Calculated properties

* S adatom on a freestanding 2H-WS2 monolayer: hybrid DFT (HSE06) (remark: not checked against measurements) formation energy when neutral (from α-S) 1.31 eV, formation energy when neutral (W-rich) 2.68 eV, formation energy when neutral (S-rich) 1.31 eV
* isolated system of one neutral copper atom and one neutral bismuth atom, Φ = V/VC, with VC the bare-nucleus Coulomb repulsion, lowest electronic state found: scalar-relativistic r2SCAN (remark: not checked against measurements; lacks spin-orbit coupling, which matters here) screening function (1.8 Å apart) 0.000161, screening function (2 Å apart) -2.06e-05, screening function (2.2 Å apart) -0.000106
* the aqueous equilibrium [SbF(OH)5]⁻ + HF ⇌ [SbF2(OH)4]⁻ + H2O: LC-ωPBE-D3(BJ)/SMD//B3LYP-D4 with no outer waters (remark: not checked against measurements, and ωB97M-V/SMD's mean absolute error on binding constants is 8.1 log units) log10 of the equilibrium constant at 25 °C 7.9
* reaction HCl + SiF2(OH)(OSiH3) → SiH3(OH) + SiF2Cl(OH) in aqueous solution, un-ionized molecules at 1 M in pure water, without explicit solvation: PBE0-D3(BJ)/SMD//B3LYP-D4 (remark: checked against only a few measurements) Gibbs energy of reaction at 25 °C 21.7 kJ/mol
* the reaction SiH2Cl2* → SiHCl2* + H* on Si-terminated C54-TiSi2(111) precovered with 3.7 N(CH3)2 per nm², 1.36 nm² cell: harmonic transition-state theory on rev-vdW-DF2 (remark: this method missed its lab check on clean surfaces' barriers; an adsorbed state may be short-lived; it may split as it lands; the layer rearranges into a higher form than its reference, and a lower one may exist) log10 of the forward rate constant in s⁻¹ (200 °C) 8.4, log10 of the forward rate constant in s⁻¹ (300 °C) 8.9, log10 of the forward rate constant in s⁻¹ (400 °C) 9.3
* CH2CCHCCH adsorbed on the Al-terminated θ-CuAl2(001) surface: rev-vdW-DF2 shortest bond from adsorbate C to surface Al 2.00 Å, longest C-H bond length within the adsorbate 1.11 Å, longest C-C bond length within the adsorbate 1.44 Å
* Si(111) whose top-layer Si atoms each carry one H, etch step (*Si)3SiH + H2O(g) → (*Si)3Si(OH) + H2(g) (H2O replacing H), cell area 1.15 nm²: r2SCAN+rVV10 (remark: not checked against measurements) adsorption energy before reaction (negative if bound) -0.11 eV, reaction energy (from the separated reactants to the separated products) -0.61 eV, reaction energy (from the separated reactants to the adsorbed products, before desorption) -0.64 eV, desorption energy of the gaseous product 0.03 eV
* Cu2O(100) with 5.6 bridging OH per nm² (a model of copper's native oxide), reaction O-H* + Ru(cymene)(chd) → O-Ru(chd)(cymene·H)* (Ru(cymene)(chd) = (1,3-cyclohexadiene)(p-cymene)ruthenium), 1.43 nm² cell, gas at 10 Pa: transition-state theory on r2SCAN+rVV10 (remark: this method missed its lab check on sticking probabilities; a lower path may exist; crowded by its periodic images; with estimated vibrations) log10 of the prefactor of the reaction from the adsorbed state in s⁻¹ (250 °C) 11.2, log10 of the rate constant of the reaction from the adsorbed state in s⁻¹ (250 °C) -5.9
* reaction of [VO2(H2O)4]⁺ with C4H6O6 in water to give [VO2(C4H6O6)(H2O)3]⁺ and H2O, ligand, in any protonation state: L-tartrate: ωB97M-V/C-PCM//B3LYP-D4 with no outer waters (remark: not checked against measurements, and ωB97M-V/SMD's mean absolute error on binding constants is 8.1 log units) log10 of the equilibrium constant at 25 °C -5.2
* gas-phase dissociative electron attachment e⁻ + GaH2(OEt) → GaH2⁻ + OEt: ωB97M-V//ωB97X-D3(BJ) (remark: not checked against measurements; a structure keeps a stray imaginary mode) thermochemical threshold energy at 0 K 2.75 eV
* Cu (copper) (Fm-3m), cleavage along a (111) plane doped with Os at Cu sites, Os coverage 4.52 atoms nm⁻² or 1 per 4 primitive 1×1 cells, no net cell charge, cleavage through a 2.06 Å interlayer gap: PBEsol on rescaled r2SCAN geometries (remark: not checked against measurements; may be of another magnetic state) change in the rigid work of separation per Os atom (from the pure crystal's) 0.54 eV, peak traction (in rigid separation, estimated at r2SCAN's peak opening) 27.4 GPa, relative change in the peak traction (from the pure crystal's, estimated at r2SCAN's peak opening) 15.7 %
* bare Ru(0001), acetone adsorbed, 1.01 nm² cell: optB88-vdW//r2SCAN+rVV10 (remark: not checked against measurements) molecular adsorption energy (negative if bound) -1.05 eV